- W in Im-3m, Y on W's site at the 1/2⟨111⟩ 71° mixed dislocation, Burgers vector 1/2⟨111⟩, line along ⟨111⟩, glide plane (110), one defect per 8.2 Å of line: RPBE on PBEsol geometries (remark: the same calculation in r2SCAN missed its lab check) dislocation binding energy Eb (Eb > 0 means attraction) 1.66 eV
- atomic Cl adsorbed on Al/Ir-terminated IrAl(110) precovered with 3.9 I per nm², 1.02 nm² cell: r2SCAN+rVV10//rev-vdW-DF2 (remark: the same calculation in rev-vdW-DF2 missed its lab check on clean surfaces) E_ads (negative if bound) -2.97 eV, adsorption energy relative to that on the clean surface (positive = destabilized) 0.41 eV
- dissociation of adsorbed CH3 into adsorbed CH2 and H on the C-covered, Al-terminated Al3Ti(110) surface (12.1 C nm⁻²), supercell area of 1.4 nm²: harmonic transition-state theory on optB88-vdW//rev-vdW-DF2 (remark: the same calculation in rev-vdW-DF2 missed its lab check on clean surfaces' barriers; the surface itself rearranges; the layer rearranges into a lower form than its reference; the layer has a lower arrangement that the search missed; counts from the reactant's rearranged layer; the search may have missed a lower arrangement of the layer; may include a further rebuilding of the surface) 200 °C forward rate constant, log10(k/s⁻¹) 0.7, 300 °C forward rate constant, log10(k/s⁻¹) 2.8, 400 °C forward rate constant, log10(k/s⁻¹) 4.2
- interstitial H in amorphous In-Sn-Zn oxide (In:Sn:Zn = 4:1:1), mean over sites, Fermi level at the conduction band minimum, against ½H2: r²SCAN (remark: a learned potential made the glass; not checked against measurements; some of its traps are shallow in r2SCAN, and may ionise in a larger cell) defect formation energy E^f[X^q] for q = -1 1.12 eV
- the aqueous cleavage of the Si-O bond of Si-OH at a corner of the cube Si8O12, whose other corners bear H (a cluster model of SiO2) by water (helped by H3PO4), 3 further explicit waters, etchant at 1 mol/L, associative path: ωB97M-V/C-PCM//B3LYP-D4 (remark: this method missed its lab check; a structure keeps a stray imaginary mode) G_rel of the intermediate (adduct, 25 °C, separated reactants as reference) 61.1 kJ mol⁻¹
- wet chemical oxidation of the Si-Ge bond in SiGe (cluster model Si(OH)3-GeH3) by aqueous H2SO5, 3 more explicit waters, c(etchant) = 1 mol/L, etchant preassembled, oxidation in multiple steps: r2SCAN-D4/SMD//B3LYP-D4 (remark: this method missed its lab check; ωB97M-V's barriers for Ge and SiGe are far above those from measured etch rates) activation free energy at 25 °C (largest rise from the reactants or any earlier minimum) 58.6 kJ mol⁻¹, per-bond log10 TST rate (rate in s⁻¹) for 1 M preassociated etchant at T = 25 °C 2.5
- amorphous gallium-zinc oxide (1:2 Ga:Zn), O atom (bonded to 1 Ga and 2 Zn; 3.43 Å from the defect) at interstitial H (charge -1; as a hydroxyl; nearest metals Ga at 2.4 Å, Zn at 2.4 Å, Zn at 2.5 Å, Zn at 2.6 Å and Zn at 2.7 Å): HSE06 on r2SCAN geometries (remark: such values missed their lab check; a learned potential made the glass; metals trap two of the electrons, and in HSE06 such forms are almost never as stable as charge +1; the sign means little, as η is near 1) ¹⁷O C_Q -4.68 MHz
- amorphous gallium-zinc oxide (2:1 Ga:Zn), Ga atom (bonded to 4 O; 3.47 Å from the defect) at an O vacancy holding one H (charge +1; as H on metal; the missing O was bonded to 3 Ga; nearest metals Ga at 1.6 Å, Ga at 2.2 Å, Ga at 2.7 Å, Zn at 3.2 Å and Ga at 3.5 Å): r²SCAN (remark: such values missed their lab check; a learned potential made the glass) ⁷¹Ga quadrupolar coupling constant C_Q 29.7 MHz, asymmetry parameter η of the electric field gradient tensor 0.47
- dissociation of SiH2I2* into SiH2I* and I* on the Si-terminated C54 TiSi2(111) surface precovered with 10.3 Cl atoms/nm², supercell area of 1.36 nm²: harmonic transition-state theory on optB88-vdW//rev-vdW-DF2 (remark: the same calculation in rev-vdW-DF2 missed its lab check on clean surfaces' barriers; the layer has a lower arrangement that the search missed; the barrier may be too high, as the path starts above the reactants' lowest state; the surface itself rearranges; counts from the reactant's rearranged layer; the top may be too high, as its layer is in a higher form than the reactant's; may include a further rebuilding of the surface; no saddle was found on the path) decadic logarithm of the reactive sticking coefficient at 300 °C in the absence of blocking by the layer -18.3
- bare GaN(10-10), ordered monolayer of the carboxylic acid C12H24O2 (R-COOH → RCOO* + H*, R = undecyl, H* on a surface anion): optB88-vdW on rev-vdW-DF2 geometries (remark: this kind of calculation missed its lab check) surface density that minimises the energy per adsorbed molecule (2.43, 3.04 and 4.06 compared) 3.04 molecules/nm²
- gaseous ScCl3(NCMe), name: (acetonitrile)trichloroscandium: G0W0@ωB97X-D3(BJ)//ωB97X-D3(BJ) (remark: not checked against measurements) electron binding energy of occupied level 7, numbered downward from the highest with degenerate levels taken together 16.8 eV, electron binding energy of occupied level 8, numbered downward from the highest with degenerate levels taken together 17.8 eV, electron binding energy of occupied level 9, numbered downward from the highest with degenerate levels taken together 19.3 eV, electron binding energy of occupied level 10, numbered downward from the highest with degenerate levels taken together 23.5 eV, electron binding energy of occupied level 11, numbered downward from the highest with degenerate levels taken together 26.8 eV, electron binding energy of occupied level 12, numbered downward from the highest with degenerate levels taken together 30.9 eV
- reaction Al(CH3)2Cl* → Al(CH3)2* + Cl* on Al-terminated Al3Ta(110) precovered with 8.6 Cl per nm², supercell area of 1.4 nm²: harmonic transition-state theory on optB88-vdW//rev-vdW-DF2 (remark: the same calculation in rev-vdW-DF2 missed its lab check on clean surfaces' barriers; the layer has a lower arrangement that the search missed; the surface itself rearranges; the layer rearranges into a higher form than its reference, and a lower one may exist; may include a further rebuilding of the surface; may be too fast, as any rise to the separated fragments isn't counted) decadic logarithm of the reactive sticking coefficient at 300 °C in the absence of blocking by the layer -19.6
- N1 V2 in P-31m, #162, Fe_V center: PBEsol on r2SCAN geometries Fe site moment, m(Fe) 1.59 μ_B
- SiO2 film on the Si(001) substrate in model 3, Si atom (bonded to 1 H at 1.48 Å and 3 Si at 2.31 to 2.33 Å; bonded to the added H; 2.1 Å into the Si from the interface) at a Si vacancy with added 3 H (charge 0; spin moment 1 μB; 3.3 Å into the Si from the interface) in a stack: PBEsol ΔSCF on HSE06 geometries (remark: atoms' shifts narrowly missed their lab check; one small model of the interface; the mean of any spin-split line; the frozen core made Si's shifts 12% too large in test molecules) BE(Si 2p) − mean BE(Si 2p inside defect-free Si) -0.21 eV
- zinc blende Zn0.67Mg0.33O with Ge on 4.17% of the cation sites and compensating vacancies on 4.17% of the cation sites, stress-free, one quasi-random Zn28Mg16Ge2O48 cell: DFT-LDA (remark: not checked against measurements) E − Ewz 40.0 meV per formula unit
- a-InGaZnO (In:Ga:Zn = 2:1:2), O atom (bonded to 2 In and 1 Ga; 3.26 Å from the defect) at interstitial H (charge -1; as a hydroxyl; nearest metals In at 2.6 Å, In at 2.7 Å, Ga at 2.7 Å, In at 2.8 Å and In at 3.0 Å): LAK on r2SCAN geometries (remark: such values missed their lab check; a learned potential made the glass; it may ionize in a larger cell; metals trap two of the electrons, and in HSE06 such forms are almost never as stable as charge +1; includes a lasting rearrangement of the glass) ¹⁷O C_Q 4.18 MHz